According to PBE, ZrSiC₂ (P6₃mc, hexagonal) (biaxially strained by +1.5% in the (0001) plane) has an ε_⊥ (normal to the (0001) plane) of -0.789 %.
At the r2SCAN level, 1H-AlCaSi (biaxially strained by +1.5% in the (0001) plane) shows a density of states within about 0.2 eV of the Fermi energy of 0.316 states/eV per atom, an avg. Fermi velocity v_F of 6.986 10⁵ m/s, a strain energy of 5.975 meV atom⁻¹ and an average in-plane stress (tensile positive) of 2.955 GPa.
According to PBE, GeSi2O6 (C222) (+1% uniaxial strain along [001]) has a calculated lowest direct bandgap of 4.504 eV.
According to PBE, Sn₄CdCo (I4/mcm, tetragonal) has a heat of formation of 0.06 eV per atom.
According to CHGNet 0.3.0 (machine-learned potential), PdCo₄Fe₅ (P4/mmm, tetragonal) (biaxially strained by +2% in the (001) plane) has a cell volume per atom of 11.9 A^3/atom.
At the WC level, L12 Fe3Ni (Pm-3m) (on the lattice of Fe3Ga) shows a net magnetic moment μ of 2.09 μB/atom.
In experiments on unstrained ZnS (2H, P63mc), the band gap is 3.91 eV (2 K, gap at Gamma). At the GW (G0W0@PBE) level, hexagonal zinc sulfide (biaxially strained by -2.4% in the (0001) plane) shows a calculated E_gap of 3.42 eV.
At the LDA level, ZrHfCN (P3m1, trigonal) shows a density of states within about 0.2 eV of the Fermi energy of 0.321 states/eV per atom and an avg. Fermi velocity v_F of 5.040 10⁵ m/s.